First-principles data

1. Al1 Pt2 Sc3 (Immm), -2% biaxial strain in the (001) plane: MACE-MPA-0 (machine-learned potential) ΔE vs. the undeformed cell 8.303 meV atom⁻¹, average in-plane stress (σxx + σyy)/2 (tensile > 0) -3.572 GPa
2. half-Heusler TaIrSn: PBEsol (remark: without LO-TO splitting) highest phonon wavenumber at q = 0 (without LO–TO splitting) 198 1/cm
3. Co1 Cu2 Ni1 (C2/m): HSE06 density of states within about 0.4 eV of the Fermi energy 0.248 states/eV per atom, spin polarization P close to the Fermi level -11.51 %, highest spin moment of any atom 2.134 μB
4. LiHgBr3 (C2/m), +1% biaxial strain in the (001) plane, other dimensions held: rVV10 (remark: without LO-TO splitting) highest phonon wavenumber at q = 0 (without LO–TO splitting) 269 1/cm
5. Hg1 Mg3 S1 Te3 (Amm2): MACE-MPA-0 (machine-learned potential) atomic volume 32.6 Å³ per atom
6. Li1 Ni1 Sc1 Si1 (F-43m): BLYP atomic volume 13.7 Å³ per atom
7. W2IrPt (I4/mmm): HSE06 computed band gap Eg 0.00 eV
8. HgZn5S4Te2 (Cm): DD-r2SCANH+SOC computed smallest valence-to-conduction band gap at the same k-point 1.548 eV
9. As2 Se1 Te2 (Immm): LDA min. optical phonon freq. at Γ (imag. as negative) -46.14 1/cm
10. Mo1 Pd1 V1 (P4/nmm): rMS-RPBEl atomic volume 14.6 Å³ per atom
11. Al5 Cu3 (P2/m): HSE06 ΔEf -0.10 eV per atom
12. BeCd2SSe2 (P3m1): PBEsol (remark: without LO-TO splitting) highest phonon wavenumber at q = 0 (without LO–TO splitting) 352 1/cm
13. Al1 Ca1 Cu1 (P-62m): PBEsol atomic volume 19.3 Å³ per atom
14. Li6TePo2 (Immm): PET-MAD-S 1.6 (machine-learned potential) atomic volume 24.4 Å³ per atom
15. Nb1 Rb1 S2 (P-6m2): WC (remark: doubtful: it includes the strain energy of another functional's geometry) ΔEf -1.36 eV per atom
16. As2 Cd1 Cs1 K2 Rb1 (R3m): SCAN+rVV10 mh* (harmonic average over directions) 1.505 m₀